Q: What does rev-vdW-DF2//r²SCAN+rVV10 give for the reaction Hf(MeCp)2Me2 → C14H19Hf* + H* (by C-H scission; Hf(MeCp)2Me2 = dimethylbis(methylcyclopentadienyl)hafnium) at a full inhibitor layer of aniline (bound by aniline → C6H6N* + ½ H2; 1.9 per nm²) on clean Ru(0001) surface (1.57 nm² cell) (remark: not checked against measurements)?
A: The transition-state energy referenced to the reactants at infinite separation is -0.30 eV, the reaction barrier from the adsorbed state is 0.53 eV, the transition-state energy difference between the inhibited and uninhibited surfaces (inhibited − uninhibited, each at its best site) is 1.80 eV and the adsorbed-product state energy with respect to the isolated reactants is -1.02 eV.

Q: What does optB88-vdW//r²SCAN+rVV10 give for the reaction O-H* + GaMe3 → O-GaMe2* + CH4 (GaMe3 = trimethylgallium) at a full inhibitor layer of butanethiol (bound by BuSH + OH* → C4H9S* + H2O; 3.3 per nm²), less one molecule per cell, on amorphous HfO2 with 6.7×10¹⁴ OH/cm² (1.19 nm² cell) (remark: not checked against measurements; one patch of a glass that a learned potential made)?
A: The transition-state energy referenced to the reactants at infinite separation is -0.12 eV, the reaction barrier from the adsorbed state is 0.89 eV, the transition-state energy difference between the inhibited and uninhibited surfaces (inhibited − uninhibited, each at its best site) is 0.39 eV, the adsorbed-product state energy with respect to the isolated reactants is -1.22 eV and the E(separated products) − E(separated reactants) is -1.02 eV.

Q: What does ωB97M-V//r²SCAN+rVV10 give for the reaction O-[C3H9Si]* + Ru(EtCp)(NC4H4) → O-Ru(NC4H4)* + [C3H9Si]EtCp (Ru(EtCp)(NC4H4) = (ethylcyclopentadienyl)(pyrrolyl)ruthenium) at a full inhibitor layer of (dimethylamino)trimethylsilane (bound by SiMe3(NMe2) + H* → SiC3H9* + C2H7N; 2.8 per nm²), less one molecule per cell, on amorphous SiO2 with 4.1×10¹⁴ OH/cm² (1.45 nm² cell) (remark: not checked against measurements; a higher saddle may lie on the way; from a constrained structure, not a true saddle; one patch of a glass that a learned potential made; the slab has a lower form)?
A: The transition-state energy referenced to the reactants at infinite separation is 3.09 eV and the reaction barrier from the adsorbed state is 3.93 eV.

Task: estimate the RPBE//r²SCAN+rVV10 result for the reaction MoF6 → MoF5* + F* on TiN(111), with a full layer of NH in the places of the next N (0.93 nm² cell) (remark: r2SCAN+rVV10 missed its lab check on barriers; a structure isn't fully relaxed).
Answer: transition-state energy referenced to the reactants at infinite separation 0.52 eV

Task: estimate the optB88-vdW//r²SCAN+rVV10 result for the reaction Hf(NMe2)4 → C8H23HfN4* + H* (by C-H scission; Hf(NMe2)4 = tetrakis(dimethylamido)hafnium) at a full inhibitor layer of isopropanol (bound by iPrOH → C3H7O* + ½ H2; 3.4 per nm²) on clean Cu(111) surface (1.48 nm² cell) (remark: not checked against measurements).
Answer: transition-state energy referenced to the reactants at infinite separation 0.46 eV, reaction barrier from the adsorbed state 1.29 eV and adsorbed-product state energy with respect to the isolated reactants 0.37 eV

Q: What does r²SCAN+rVV10 give for the reaction O-H* + Hf(NMe2)4 → O-Hf(NMe2)3* + HNMe2 (with further changes of bonds; Hf(NMe2)4 = tetrakis(dimethylamido)hafnium) on GaN(0001), with OH on three in four of the top Ga atoms and H2O on the rest (1.05 nm² cell) (remark: this method missed its lab check on barriers; a lower path may exist; the polar slab has an unscreened field; the slab has a lower form)?
A: The transition-state energy referenced to the reactants at infinite separation is -0.80 eV.

Q: What does optB88-vdW//r²SCAN+rVV10 give for the reaction O-H* + Hf(NMe2)4 → O-Hf(NMe2)3* + HNMe2 (Hf(NMe2)4 = tetrakis(dimethylamido)hafnium) at a full inhibitor layer of acetylacetone (enol) (bound by Hacac + OH* → C5H7O2* + H2O; 2.5 per nm²), less one molecule per cell, on disordered RuO2 layer on Ru(0001), with 3.8 OH per nm² (a model of ruthenium's native oxide) (1.57 nm² cell) (remark: not checked against measurements; an unconfirmed saddle; its electronic state is in doubt; one patch of a glass that a learned potential made; other bonds change too)?
A: The transition-state energy referenced to the reactants at infinite separation is -1.63 eV and the transition-state energy difference between the inhibited and uninhibited surfaces (inhibited − uninhibited, each at its best site) is 1.59 eV.

Task: estimate the ωB97M-V//r²SCAN+rVV10 result for the reaction Ru(PhEt)(Et-chd) → Ru(PhEt)* + Et-chd (Ru(PhEt)(Et-chd) = (1-ethyl-1,4-cyclohexadiene)(ethylbenzene)ruthenium) on bare amorphous Al2O3 surface (1.11 nm² cell) (remark: r2SCAN+rVV10 missed its lab check on barriers; a higher saddle may lie on the way; a lower path may exist; crowded by its periodic images; one patch of a glass that a learned potential made; the saddle may be that of another motion).
Answer: transition-state energy referenced to the reactants at infinite separation -0.21 eV

Q: What does r²SCAN+rVV10 give for the reaction [C2H5O]* + HfCl4 → Cl* + [C2H5O]HfCl3 at a full inhibitor layer of ethanol (bound by EtOH + OH* → C2H5O* + H2O; 5.6 per nm²), less one molecule per cell, on native copper oxide modeled as Cu2O(100) with 5.6 bridging OH nm⁻² (1.43 nm² cell) (remark: not checked against measurements; from a constrained structure, not a true saddle; the top may be a constrained point on the way into the layer)?
A: The transition-state energy referenced to the reactants at infinite separation is -0.04 eV.

Task: estimate the rev-vdW-DF2//r²SCAN+rVV10 result for the reaction Ru(acac)2(CO)2 → Ru(acac)(CO)2* + acac* (Ru(acac)2(CO)2 = bis(acetylacetonato)dicarbonylruthenium) on clean Pt(111) surface (1.67 nm² cell) (remark: r2SCAN+rVV10 missed its lab check on barriers; a higher saddle may lie on the way; its electronic state is in doubt; the saddle may be that of another motion).
Answer: transition-state energy referenced to the reactants at infinite separation -1.32 eV

Q: What does optB88-vdW//r²SCAN+rVV10 give for the reaction Ru(tmm)(CO)3 → C7H5O3Ru* + H* (by C-H scission; Ru(tmm)(CO)3 = tricarbonyl(trimethylenemethane)ruthenium) at a full inhibitor layer of pyridine (bound by pyridine → C5H4N* + ½ H2; 4.7 per nm²), less one molecule per cell, on clean W(110) surface (1.48 nm² cell) (remark: not checked against measurements; the inhibitors move aside, over an unknown barrier; the top may be a constrained point on the way into the layer)?
A: The transition-state energy referenced to the reactants at infinite separation is 0.07 eV, the reaction barrier from the adsorbed state is 0.83 eV and the transition-state energy difference between the inhibited and uninhibited surfaces (inhibited − uninhibited, each at its best site) is 4.65 eV.

Q: What does rev-vdW-DF2//r²SCAN+rVV10 give for the reaction HfCl4 → HfCl3* + Cl* at a full inhibitor layer of (dimethylamino)trimethylsilane (bound by SiMe3(NMe2) → SiC5H14N* + ½ H2; 1.9 per nm²), less one molecule per cell, on clean Ir(111) surface (1.59 nm² cell) (remark: not checked against measurements)?
A: The transition-state energy referenced to the reactants at infinite separation is -1.70 eV, the reaction barrier from the adsorbed state is 0.40 eV, the transition-state energy difference between the inhibited and uninhibited surfaces (inhibited − uninhibited, each at its best site) is -0.39 eV and the adsorbed-product state energy with respect to the isolated reactants is -1.83 eV.

Q: What does rev-vdW-DF2//r²SCAN+rVV10 give for the reaction Ru(EtCp)2 → C14H17Ru* + H* (by C-H scission; Ru(EtCp)2 = bis(ethylcyclopentadienyl)ruthenium) at a full inhibitor layer of pyridine (bound by pyridine → C5H4N* + H*; 2.0 per nm²) on native oxide of molybdenum, modeled as amorphous MoO3 with 4.1 OH per nm² (1.46 nm² cell) (remark: not checked against measurements; a higher saddle may lie on the way; a structure isn't fully relaxed; from a constrained structure, not a true saddle; its electronic state is in doubt; one patch of a glass that a learned potential made)?
A: The transition-state energy referenced to the reactants at infinite separation is 2.66 eV, the reaction barrier from the adsorbed state is 3.63 eV and the transition-state energy difference between the inhibited and uninhibited surfaces (inhibited − uninhibited, each at its best site) is 2.40 eV.

Task: estimate the r²SCAN+rVV10 result for the reaction HfCl4 → HfCl4* (between the inhibitors) at a full inhibitor layer of 3-hexyne (bound by hexyne → C6H9* + ½ H2; 3.2 per nm²), less one molecule per cell, on clean c-TaN(100), distorted (1.54 nm² cell) (remark: not checked against measurements; its electronic state is in doubt; the ideal slab's distortion is peculiar to this cell; the top may be a constrained point on the way into the layer).
Answer: transition-state energy referenced to the reactants at infinite separation -0.61 eV and reaction barrier from the adsorbed state 0.62 eV

Task: estimate the optB88-vdW//r²SCAN+rVV10 result for the reaction Ge-H* + MoCl5 → Ge-MoCl4* + HCl at a full inhibitor layer of (dimethylamino)trimethylsilane (bound by SiMe3(NMe2) + H* → SiC3H9* + C2H7N; 3.3 per nm²), less one molecule per cell, on Si0.5Ge0.5(100), with OH on each dimer's Si and H on its Ge, on alternate sides of the row (1.22 nm² cell) (remark: not checked against measurements; an electron may have moved between the precursor and the surface; from a constrained structure, not a true saddle; one random arrangement of the alloy).
Answer: transition-state energy referenced to the reactants at infinite separation 0.58 eV, reaction barrier from the adsorbed state 1.89 eV and transition-state energy difference between the inhibited and uninhibited surfaces (inhibited − uninhibited, each at its best site) 1.37 eV

Q: What does r²SCAN+rVV10 give for the reaction [C4H9S]* + Ta(NtBu)(NMe2)3 → NMe2* + [C4H9S]Ta(NtBu)(NMe2)2 (Ta(NtBu)(NMe2)3 = (tert-butylimido)tris(dimethylamido)tantalum) at a full inhibitor layer of butanethiol (bound by BuSH → C4H9S* + ½ H2; 5.9 per nm²), less one molecule per cell, on bare Mo(110) (1.54 nm² cell) (remark: not checked against measurements; a structure isn't fully relaxed; a surface atom is drawn up, over an unknown barrier; from a constrained structure, not a true saddle)?
A: The transition-state energy referenced to the reactants at infinite separation is 5.95 eV.

Task: estimate the rev-vdW-DF2//r²SCAN+rVV10 result for the reaction [C4H9S]* + MoO2Cl2 → Cl* + [C4H9S]MoO2Cl at a full inhibitor layer of butanethiol (bound by BuSH → C4H9S* + ½ H2; 6.5 per nm²) on clean (110)-oriented NiAl surface (0.92 nm² cell) (remark: not checked against measurements; a lower path may exist; an inhibitor lifts off the surface, over an unknown barrier; from a constrained structure, not a true saddle; includes a rearrangement of the surface; the top may be a constrained point on the way into the layer).
Answer: transition-state energy referenced to the reactants at infinite separation 0.93 eV

Q: What does rev-vdW-DF2//r²SCAN+rVV10 give for the reaction [C6H6N]* + HfCl4 → Cl* + [C6H6N]HfCl3 at a full inhibitor layer of aniline (bound by aniline → C6H6N* + ½ H2; 3.0 per nm²) on clean Rh(111) surface (0.99 nm² cell) (remark: not checked against measurements; from a constrained structure, not a true saddle; its electronic state is in doubt; r2SCAN+rVV10's magnetism here may be an artefact)?
A: The transition-state energy referenced to the reactants at infinite separation is -0.58 eV and the reaction barrier from the adsorbed state is 0.38 eV.

Task: estimate the r²SCAN+rVV10 result for the reaction Ru(EtCp)2 → C14H17Ru* + H* (by C-H scission, and then H2O leaves to the gas; Ru(EtCp)2 = bis(ethylcyclopentadienyl)ruthenium) at a full inhibitor layer of 3-hexyne (bound by hexyne + H* → C6H11*; 2.8 per nm²) on wurtzite-type CoO(0001) surface with a bridging OH coverage of 5.7 nm⁻² (model of the native oxide of Co) (1.40 nm² cell) (remark: not checked against measurements; from a constrained structure, not a true saddle; the highest top is that of the by-product's leaving; the true top may be higher).
Answer: transition-state energy referenced to the reactants at infinite separation 2.16 eV, reaction barrier from the adsorbed state 2.83 eV and energy of an earlier top, at which the bonds change (relative to the separated reactants) 1.94 eV

Q: What does rev-vdW-DF2//r²SCAN+rVV10 give for the reaction C8H18O3P* + H2 → OctPO3H2 + H* at a full inhibitor layer of octylphosphonic acid (bound by OctPO3H2 + NH2* → PC8H18O3* + NH3; 4.3 per nm²) on a-Si3N4 with 4.3 NH2/nm² and 4.3 NH/nm² (1.16 nm² cell) (remark: r2SCAN+rVV10 missed its lab check on layers' densities and losses; its edge-sharing tetrahedra may be unusually reactive; one patch of a glass that a learned potential made; the slab has a lower form)?
A: The transition-state energy referenced to the reactants at infinite separation is 2.45 eV, the max ΔE‡ from a minimum on the path is 2.13 eV, the adsorbed-product state energy with respect to the isolated reactants is 0.96 eV, the E(separated products) − E(separated reactants) is 3.04 eV and the desorption energy of the gaseous by-product is 2.08 eV.